Calculated properties

Q: What does LAK on r²SCAN geometries give for an O atom (bonded to 3 Ga and 1 Zn; to 1 In, 2 Ga and 1 Zn without the defect; 3.84 Å from the defect) at an O vacancy (charge +2; the missing O was bonded to 1 Ga and 2 Zn; nearest metals Zn at 1.9 Å, Zn at 2.0 Å, Ga at 2.2 Å, Zn at 3.3 Å and Ga at 3.5 Å) in amorphous InGaZnO4 of low density (5.24 g/cm³) (remark: such values missed their lab check; a learned potential made the glass)?
A: The quadrupole coupling C_Q of ¹⁷O is 4.33 MHz.

Task: estimate the HSE06 on r²SCAN geometries result for an O atom (neighbours Zn at 1.99 Å (which has 4 O), Zn at 2.04 Å (5 O), Zn at 2.05 Å (5 O), In at 2.14 Å (5 O); 3.56 Å from the defect) at an O vacancy (charge 0; the missing O was bonded to 2 In and 2 Zn; nearest metals In at 1.7 Å, Zn at 2.3 Å, In at 2.5 Å, Zn at 2.6 Å and Zn at 3.1 Å) in a-In-Zn-O (cation ratio In:Zn = 1:3) (remark: such values missed their lab check; a learned potential made the glass; it may ionize in a larger cell; includes a lasting rearrangement of the glass).
Answer: quadrupole coupling C_Q of ¹⁷O 2.01 MHz and field-gradient asymmetry η 0.51

Q: What does r2SCAN give for an O atom (bonded to 2 In and 2 Ga; 2.68 Å from the defect) at interstitial H (charge -1; as H on metal; nearest metals Ga at 1.8 Å, In at 1.9 Å, In at 2.7 Å, Ga at 2.9 Å and Ga at 3.4 Å) in a-In-Ga-O (cation ratio In:Ga = 1:2) (remark: such values missed their lab check; a learned potential made the glass; usually not the lowest form at this charge)?
A: The quadrupole coupling C_Q of ¹⁷O is -2.17 MHz and the field-gradient asymmetry η is 0.50.

Task: estimate the HSE06 on r²SCAN geometries result for an O atom (bonded to 1 In and 2 Ga; to 2 In and 2 Ga without the defect; 2.31 Å from the defect) at an O vacancy holding one H (charge +1; as H on metal; the missing O was bonded to 1 In and 2 Ga; nearest metals Ga at 1.8 Å, In at 2.0 Å, Ga at 2.7 Å, Ga at 3.0 Å and In at 3.2 Å) in a-In-Ga-O (cation ratio In:Ga = 1:1) (remark: such values missed their lab check; a learned potential made the glass; the sign means little, as η is near 1).
Answer: quadrupole coupling C_Q of ¹⁷O 3.93 MHz

Task: estimate the HSE06 on r²SCAN geometries result for an O atom (bonded to 4 In at 2.14 to 2.24 Å) in a-In-Zn-O (cation ratio In:Zn = 1:1) (sample 2, generated by quenching, no defect introduced) (remark: such values missed their lab check; a learned potential made the glass).
Answer: quadrupole coupling C_Q of ¹⁷O -2.18 MHz

Q: What does r²SCAN with semicore states give for an O atom (bonded to 1 In, 1 Ga and 2 Zn at 1.84 to 2.21 Å) in amorphous mixed oxide of indium, gallium and zinc in the atomic proportions 5:1:6 (sample 2, generated by quenching, no defect introduced) (remark: such values missed their lab check; a learned potential made the glass)?
A: The quadrupole coupling C_Q of ¹⁷O is -2.89 MHz.

Q: What does HSE06 on r²SCAN geometries give for an O atom (bonded to 3 Ga; 3.81 Å from the defect) at interstitial H (charge -1; as a hydroxyl; nearest metals Ga at 2.4 Å, Zn at 2.5 Å, Zn at 2.5 Å, Ga at 2.8 Å and In at 3.0 Å) in amorphous mixed oxide of indium, gallium and zinc in the atomic proportions 1:4:1 (remark: such values missed their lab check; a learned potential made the glass; it may ionize in a larger cell; metals trap two of the electrons, and in HSE06 such forms are almost never as stable as charge +1)?
A: The quadrupole coupling C_Q of ¹⁷O is 5.69 MHz.

Task: estimate the LAK on r²SCAN geometries result for an O atom (bonded to 1 In and 2 Ga; 3.65 Å from the defect) at interstitial H (charge +1; as a hydroxyl; nearest metals Ga at 2.5 Å, Zn at 2.7 Å, In at 2.8 Å, Ga at 3.4 Å and Ga at 3.4 Å) in amorphous mixed oxide of indium, gallium and zinc in the atomic proportions 1:3:2 (remark: such values missed their lab check; a learned potential made the glass).
Answer: quadrupole coupling C_Q of ¹⁷O 5.72 MHz

Q: What does HSE06 on r²SCAN geometries give for an O atom (bonded to 3 Ga; 3.16 Å from the defect) at interstitial H (charge +1; as a hydroxyl; nearest metals Ga at 2.4 Å, Ga at 2.5 Å, Ga at 2.8 Å, Ga at 3.3 Å and Ga at 3.3 Å) in Ga2O3 with an amorphous structure (remark: such values missed their lab check; a learned potential made the glass; includes a lasting rearrangement of the glass)?
A: The quadrupole coupling C_Q of ¹⁷O is 5.10 MHz.

Q: What does r2SCAN give for an O atom (bonded to 2 Ga and 1 Zn; to 1 In, 2 Ga and 1 Zn without the defect; 3.60 Å from the defect) at interstitial H (charge +1; as a hydroxyl; nearest metals Ga at 2.3 Å, Zn at 2.5 Å, In at 2.6 Å, In at 2.9 Å and Ga at 2.9 Å) in amorphous mixed oxide of indium, gallium and zinc in the atomic proportions 1:3:6 (remark: such values missed their lab check; a learned potential made the glass)?
A: The quadrupole coupling C_Q of ¹⁷O is 4.46 MHz and the field-gradient asymmetry η is 0.11.

Task: estimate the r2SCAN result for an O atom (bonded to 3 In and 1 Zn at 1.95 to 2.23 Å) (the lower in coupling of 2 such) in amorphous mixed oxide of indium, gallium and zinc in the atomic proportions 10:1:1 (sample 2, generated by quenching, no defect introduced) (remark: such values missed their lab check; a learned potential made the glass).
Answer: quadrupole coupling C_Q of ¹⁷O -2.16 MHz and field-gradient asymmetry η 0.24

Task: estimate the HSE06 on r²SCAN geometries result for an O atom (bonded to 1 Ga and 3 Zn; 3.91 Å from the defect) at interstitial H (charge +1; as a hydroxyl; nearest metals Zn at 2.3 Å, Zn at 2.5 Å, Zn at 2.5 Å, In at 2.6 Å and Ga at 2.7 Å) in amorphous mixed oxide of indium, gallium and zinc in the atomic proportions 1:1:4 (remark: such values missed their lab check; a learned potential made the glass).
Answer: quadrupole coupling C_Q of ¹⁷O -2.99 MHz

Q: What does LAK on r²SCAN geometries give for an O atom (bonded to 3 Ga; 2.73 Å from the defect) at an O vacancy holding one H (charge -1; as H on metal; the missing O was bonded to 2 Ga and 2 Zn; nearest metals Ga at 1.4 Å, Ga at 1.7 Å, Ga at 2.1 Å, Ga at 3.0 Å and Ga at 3.6 Å) in a-Ga-Zn-O (cation ratio Ga:Zn = 5:1) (remark: such values missed their lab check; a learned potential made the glass; metals trap two of the electrons, and in HSE06 such forms are almost never as stable as charge +1)?
A: The quadrupole coupling C_Q of ¹⁷O is 5.67 MHz.

Task: estimate the LAK on r²SCAN geometries result for an O atom (bonded to 2 In and 1 Ga at 1.84 to 2.19 Å) in amorphous mixed oxide of indium, gallium and zinc in the atomic proportions 4:2:3 (sample 6, generated by quenching, no defect introduced) (remark: such values missed their lab check; a learned potential made the glass; the sign means little, as η is near 1).
Answer: quadrupole coupling C_Q of ¹⁷O 4.43 MHz

Task: estimate the HSE06 on r²SCAN geometries result for an O atom (bonded to 1 In, 1 Ga and 1 Zn at 1.85 to 2.19 Å) in amorphous mixed oxide of indium, gallium and zinc in the atomic proportions 2:1:2 (sample 3, generated by quenching, no defect introduced) (remark: such values missed their lab check; a learned potential made the glass).
Answer: quadrupole coupling C_Q of ¹⁷O 4.54 MHz

Q: What does LAK on r²SCAN geometries give for an O atom (bonded to 4 In; 2.63 Å from the defect) at an O vacancy (charge +2; the missing O was bonded to 2 In and 2 Ga; nearest metals In at 2.2 Å, Ga at 2.4 Å, In at 2.5 Å, Ga at 2.6 Å and Ga at 3.4 Å) in a-In-Ga-O (cation ratio In:Ga = 3:1) (remark: such values missed their lab check; a learned potential made the glass; includes a lasting rearrangement of the glass)?
A: The quadrupole coupling C_Q of ¹⁷O is -1.44 MHz.

Q: What does HSE06 on r²SCAN geometries give for an O atom (bonded to 3 In and 1 Zn; 2.90 Å from the defect) at an O vacancy holding one H (charge +1; as H on metal; the missing O was bonded to 3 In and 1 Ga; nearest metals In at 1.9 Å, In at 2.5 Å, In at 2.6 Å, Ga at 2.7 Å and Zn at 3.0 Å) in amorphous mixed oxide of indium, gallium and zinc in the atomic proportions 1:2:1 (remark: such values missed their lab check; a learned potential made the glass; includes a lasting rearrangement of the glass)?
A: The quadrupole coupling C_Q of ¹⁷O is 2.87 MHz.

Q: What does LAK on r²SCAN geometries give for an O atom (bonded to 1 In and 2 Ga; 3.19 Å from the defect) at an O vacancy holding one H (charge +1; as H on metal; the missing O was bonded to 1 In and 2 Ga; nearest metals Ga at 1.8 Å, In at 2.2 Å, Ga at 2.3 Å, Ga at 3.4 Å and Ga at 3.7 Å) in a-In-Ga-O (cation ratio In:Ga = 1:5) (remark: such values missed their lab check; a learned potential made the glass)?
A: The quadrupole coupling C_Q of ¹⁷O is 3.08 MHz.

Task: estimate the LAK on r²SCAN geometries result for an O atom (bonded to 1 Ga and 3 Zn; 2.84 Å from the defect) at an O vacancy (charge 0; the missing O was bonded to 2 Ga and 1 Zn; nearest metals Zn at 1.5 Å, Ga at 1.6 Å, Ga at 2.3 Å, Ga at 2.5 Å and Ga at 3.4 Å) in amorphous In-Ga-Zn oxide (In:Ga:Zn = 2:1:1) (remark: such values missed their lab check; a learned potential made the glass).
Answer: quadrupole coupling C_Q of ¹⁷O -2.71 MHz